0.25 ML O(hcp)/Ru(0001)-(2×2), C atom (bonded to H, 2 C and Mg; one of 5 alike) of intact adsorbed MgCp2, coverage 0.99 per nm² / PBEsol ΔSCF on r2SCAN+rVV10 geometries (remark: not checked against measurements; partly dissociated, with a bond stretched by over 18%) / core-level C 1s binding-energy shift (relative to C bonded to H, 2 C and Mg in gaseous MgCp2, after adding the adsorbate-free surface's work function): -0.56 eV
(101) surface of α-cristobalite SiO2 with a single-silanol density of 4.9 nm⁻², C atom (in C8H14HfNO; bonded to H, 2 C and Hf; one of 5 alike) of the adsorbed product of the step O-Hf(C5H5)(NMe2)2* + MeOH → O-Hf(C5H5)(NMe2)(OMe)* + HNMe2 (earlier: HfCp(NMe2)3 binds at O-H and loses NMe2 as HNMe2), coverage 0.61 per nm² / r2SCAN ΔSCF on r2SCAN+rVV10 geometries (remark: not checked against measurements; the product may have lower forms) / C 1s XPS chemical shift vs. C bonded to H, 2 C and Hf in the free HfCp(NMe2)3 molecule: 0.34 eV / initial-state part of the C 1s shift (relative to C bonded to H, 2 C and Hf in gaseous HfCp(NMe2)3): 0.78 eV / final-state (screening) part of the C 1s shift (relative to C bonded to H, 2 C and Hf in gaseous HfCp(NMe2)3): -0.44 eV
hydroxylated monoclinic ZrO2(-111), with 4.5 bridging OH per nm², C atom (in C12H33HfN4; bonded to 2 H, N and C; one of 4 alike) of reacted Hf(NEtMe)4 (turned into C12H33HfN4 (with H from the slab, on O and Zr)), coverage 0.75 per nm² / HSE06 ΔSCF on r2SCAN+rVV10 geometries (remark: not checked against measurements; other products may be lower) / XPS chemical shift of C 1s vs. C bonded to 2 H, N and C in Hf(NEtMe)4(g): -0.43 eV
Ir(111), with a quarter layer of O in fcc hollows (2×2), C atom (bonded to 3 H and N; one of 8 alike) of intact adsorbed Hf(NMe2)4, coverage 0.98 per nm² / PBEsol ΔSCF on r2SCAN+rVV10 geometries (remark: not checked against measurements) / C 1s XPS chemical shift vs. C bonded to 3 H and N in tetrakis(dimethylamido)hafnium vapor with the work function of the adsorbate-free surface added: -0.81 eV
amorphous Al2O3 surface with OH at an areal density of 7.2 nm⁻², C atom (bonded to 3 H and F) of intact adsorbed CH3F, coverage 0.90 per nm² / PBEsol ΔSCF on r2SCAN+rVV10 geometries (remark: not checked against measurements; one small patch, and a learned potential made the glass; the surface is metastable, as it has a lower form; less sure, as electrons probably drifted into a level that the hole pulls down) / chemical shift of the carbon 1s binding energy relative to carbon bound to 3 H and F in CH3F vapour: -0.51 eV
H/Si(100)-(2×1) (1 ML, one H per dimer atom), C atom (in CH3; bonded to 3 H, and to Si of the surface) of reacted CH2 (turned into CH3 (with H from the slab, on Si)), coverage 0.85 per nm² / PBEsol ΔSCF on r2SCAN+rVV10 geometries (remark: not checked against measurements; other products may be lower) / C 1s XPS peak shift in binding energy, referenced to C with 4 bonded H neighbours in CH4 vapour: -2.06 eV
amorphous HfO2 surface with OH at an areal density of 6.7 nm⁻², C atom (bonded to 3 H and N; one of 8 alike) of intact adsorbed Sn(NMe2)4, coverage 0.84 per nm² / PBEsol ΔSCF on r2SCAN+rVV10 geometries (remark: not checked against measurements; one small patch, and a learned potential made the glass; at best metastable, as a reacted form is lower; a bond of the surface opens) / C 1s XPS peak shift in binding energy, referenced to the C site bonded to 3 H and N in the gas-phase TDMASn precursor: -0.55 eV
Mo(110)-(2×1) with 0.5 ML of O in threefold hollow sites, C atom (bonded to 3 H and C; C-C 1.53 Å) of intact adsorbed GaEt3, coverage 0.89 per nm² / r2SCAN ΔSCF on r2SCAN+rVV10 geometries (remark: not checked against measurements; at best metastable, as a reacted form is lower) / shift in carbon 1s binding energy from that of C bonded to 3 H and C in triethylgallium (TEG) vapor, once the pre-adsorption surface work function is added: -1.25 eV / initial-state part of the C 1s shift (relative to C bonded to 3 H and C in gaseous GaEt3, after adding the adsorbate-free surface's work function): 0.35 eV / final-state (screening) part of the C 1s shift (relative to C bonded to 3 H and C in gaseous GaEt3, after adding the adsorbate-free surface's work function): -1.60 eV